Simulation summary

Task: estimate the DFT-HSE06 result for a $\mathrm{Mo_{C}}$ center in 4H-silicon carbide in P6$_{3}$mc (4H, neutral Mo_C(h), relaxed off-center, Mo_i–V_C-like) (remark: from a small supercell, whose images affect the defect strongly).
Answer: on-site force constant of Mo (softest direction) 21.5 eV/Å², on-site force constant of Mo (intermediate direction) 32.9 eV/Å² and on-site force constant of Mo (stiffest direction) 42.1 eV/Å²

Q: What does DFT-PBEsol give for a $\mathrm{Mo_{Zn}}$ center in wurtzite zinc oxide (defect charge of +4) (remark: rough, as a distortion around the defect is nearly unstable)?
A: The on-site force constant of Mo (softest direction) is 46.9 eV/Å², the on-site force constant of Mo (intermediate direction) is 52.2 eV/Å² and the on-site force constant of Mo (stiffest direction) is 52.2 eV/Å².